| formula | space group | case | functional | remark | E_form [eV] |
|---|---|---|---|---|---|
| ordered Sn₀.₂₅Si₀.₇₅ | No. 164 | neutral silicon on the tin site (Si_{Sn}), Sn-rich case, periodic cell with 32 atoms | PET-OMAD-S (machine-learned potential) | - | -0.5 |
| 3C-AlN | - | neutral aluminum vacancy (V_{Al}), Al-rich case, periodic cell with 54 atoms | PBE | - | 8.8 |
| ordered W₀.₅Mo₀.₅B₂ | No. 160 | neutral boron vacancy (V_{B}) (site 3 of 4), supercell size: 24 atoms, reference: pure elements | PBE | doubtful: it includes the strain energy of another functional's geometry | 0.0 |
| Ga₃Al₃P₅As | No. 1 | neutral aluminum vacancy (V_{Al}) (next to 1 As and 3 P), supercell size: 24 atoms, reference: pure elements | MS2 | doubtful: it includes the strain energy of another functional's geometry | 5.1 |
| GaAlAsSb | P3m1 | neutral Al vacancy, under -2% of biaxial strain in the (0001) plane (on the ordered crystal's own axes), 36-atom cell, from the pure elements | MACE-MPA-0 (machine-learned potential) | - | 1.7 |
| Cd₂Zn₂S₃Se | No. 6 | neutral selenium interstitial (Seᵢ), supercell size: 32 atoms, reference: pure elements | LDA | doubtful: it includes the strain energy of another functional's geometry | 1.4 |
| zinc-blende Si₀.₅Ge₀.₅ | No. 216 | neutral germanium interstitial (Geᵢ), Ge-rich case, periodic cell with 54 atoms | PBE | - | 3.3 |
| TiTaNb₂N₄ | No. 156 | neutral tantalum vacancy (V_{Ta}), supercell size: 32 atoms, reference: pure elements | r²SCAN | - | 3.5 |
| Janus SnSSe | P3m1 | neutral S vacancy, 27-atom cell, from the pure elements | LDA | doubtful: it includes the strain energy of another functional's geometry | 1.8 |
| Cd₅ZnS₃Se₃ | No. 156 | neutral selenium vacancy (V_{Se}) (site 2 of 3), supercell size: 48 atoms, reference: pure elements | PBE+D3(BJ) | doubtful: it includes the strain energy of another functional's geometry | 2.5 |
| ordered W₀.₇₅Mo₀.₂₅S₂ | No. 187 | neutral sulfur vacancy (V_{S}) (site 4 of 4), supercell size: 48 atoms, reference: pure elements | PET-OMat-S+D3(BJ) (machine-learned potential) | - | 3.6 |
| SnPbSSe | - | neutral tin on the lead site (Sn_{Pb}) in a sheet, supercell size: 36 atoms, reference: pure elements | LDA | - | 0.1 |
| O3-type NaCrS₂ | - | neutral chromium vacancy (V_{Cr}), supercell size: 28 atoms, reference: pure elements | r2SCAN+rVV10 | doubtful: it includes the strain energy of another functional's geometry | 5.5 |
| ordered In₀.₂Al₀.₈P | No. 8 | neutral aluminum vacancy (V_{Al}) (site 2 of 4), supercell size: 30 atoms, reference: pure elements | PBE | doubtful | 5.0 |
| GeSi₅ | No. 2 | neutral silicon vacancy (V_{Si}) (site 5 of 5), Si-rich case, periodic cell with 24 atoms | PBE | doubtful: the cell, or its vacuum, may be too small for this result | 2.8 |
| In₃Ga₂P₂As₃ | No. 160 | neutral phosphorus on the gallium site (P_{Ga}) (next to 4 As), supercell size: 30 atoms, reference: pure elements | r²SCAN | - | 2.7 |
| ordered W₀.₅Mo₀.₅Te₂ | No. 187 | neutral tellurium on the tungsten site (Te_{W}), supercell size: 24 atoms, reference: pure elements | r2SCAN+rVV10 | doubtful: it includes the strain energy of another functional's geometry | 2.8 |
| La₂Al₂I | No. 194 | neutral iodine interstitial (Iᵢ), supercell size: 40 atoms, reference: pure elements | PBE | doubtful: it includes the strain energy of another functional's geometry | 0.6 |
| ordered Ge₀.₅Si₂.₅N₄ | No. 82 | neutral nitrogen vacancy (V_{N}) (next to 1 Ge and 2 Si), supercell size: 28 atoms, reference: pure elements | PBEsol | doubtful: it includes the strain energy of another functional's geometry | 4.5 |
| Li₂TaNbO₆ | No. 146 | neutral lithium vacancy (V_{Li}) (site 2 of 2), supercell size: 40 atoms, reference: pure elements | PW91 | doubtful: it includes the strain energy of another functional's geometry | 5.7 |
| ZnGePAs | No. 160 | neutral fluorine interstitial defect (Fᵢ), supercell size: 28 atoms, reference: pure elements | SevenNet-0 (machine-learned potential) | - | -1.3 |
| ordered Hf₀.₆Zr₀.₄N | No. 12 | neutral zirconium vacancy (V_{Zr}), supercell size: 30 atoms, reference: pure elements | PBEsol | doubtful: it relaxed to a cell whose proportions differ from the given one's by over 8% | 3.3 |
| CoNi₃Si₈ | No. 47 | neutral cobalt on the nickel site (Co_{Ni}) (site 2 of 2), supercell size: 24 atoms, reference: pure elements | LDA | doubtful: it includes the strain energy of another functional's geometry | -0.5 |
| B₅N₂P₂As | No. 8 | neutral arsenic vacancy (V_{As}), supercell size: 40 atoms, reference: pure elements | PBE+D3(BJ) | doubtful: it includes the strain energy of another functional's geometry | 3.1 |